First-principles data

At the r2SCAN+rVV10 on r2SCAN geometries level, one impact of a neutral 25 eV Xe atom on F-passivated 2×1 Si(100) surface with each dimer atom capped by a single F (normal incidence, aim point 0.1 Å from the highest-lying Si, line–atom distances 0.59 Å (F, 1.5 Å above top) and 0.10 Å (Si, at top), 0 K slab) (remark: not checked against measurements; one trajectory, not a mean) shows a permanent energy change of the relaxed substrate and any sputtered or scattered species at rest, referenced to the unbombarded substrate and free projectile of 6.67 eV. According to harmonic transition-state theory on rev-vdW-DF2, the reaction Ru(cyclo[CH2CHCHCHCHCH])(cymene)* → Ru(cymene)* + cyclo[CH2CHCHCHCHCH]* on Ru(10-11) (cymene: p-cymene) (remark: this method missed its lab check on barriers; an adsorbate's ring lies on the surface, and has nearly left its metal; only an estimate, as no saddle converged) has a log10 of the forward rate constant in s⁻¹ at 200 °C of 11.5, a log10 of the forward rate constant in s⁻¹ at 300 °C of 11.7 and a log10 of the forward rate constant in s⁻¹ at 400 °C of 11.9. At the RPBE on rescaled r2SCAN geometries level, one I atom captured by the Al monovacancy in Al2Pt (Fm-3m) (I adjacent to 4 Pt and 6 Al, including the cost of creating the vacancy, HI as I source with H2 as by-product, elemental reservoir for the removed Al) (remark: not checked against measurements) shows a dissolution energy neglecting zero-point vibrations of 3.14 eV and an energy of dissolution (r2SCAN ZPVE included) of 3.16 eV. According to PBEsol on HSE06 geometries, the (Mg_C + N_C) complex in C (Fd-3m) (charge +1, spin 1, about C3v symmetry, nucleus: Mg with 1 N at 1.80 Å and 11 C at 1.87 to 2.55 Å, part of the defect, 1.87 Å from the atom with the most spin) (remark: the isotropic part lacks core polarization) has a ²⁵Mg isotropic hyperfine coupling constant of 5.22 MHz and a ²⁵Mg axial hyperfine parameter b (A∥ = a + 2b) of 3.24 MHz.